Ga3InN4 (space group P63mc)
functional: r²SCAN
E_f: -0.47 eV per atom

MnO4TiV (space group P4122)
functional: r2SCAN+U
E_f: -2.67 eV per atom

CaLi2S4Si4 (space group P-3m1)
functional: HSEsol
E_f: -0.98 eV per atom

OsP3Ru2Ti3 (space group Cm)
functional: r2SCAN+rVV10
E_f: -1.06 eV per atom

hafnium disilicide (space group Fddd)
functional: PBEsol
E_f: -0.62 eV per atom

B4C3ScZr4 (space group P-3m1)
functional: PBEsol
E_f: -0.89 eV per atom

Al5Ga2P5S3 (space group Pmc21)
functional: r2SCANh
E_f: -0.85 eV per atom

Fe6Ge16Si3 (space group R-3m)
functional: r²SCAN
E_f: 0.01 eV per atom

Al2Cd3MgNa2Te8 (space group P1)
functional: HSE06
E_f: -0.74 eV per atom

BeLi6O4 (space group Pmmn)
functional: r²SCAN
E_f: -2.17 eV per atom

Al2O7Si2 (space group Pmn21)
functional: HSE06
E_f: -2.96 eV per atom
measured: Al2O7Si2 (phase not stated): formation enthalpy = -767.5 kcal/mol (298 K)

BiHLa3O3SbTh (space group Pmm2)
functional: r²SCAN
E_f: -2.52 eV per atom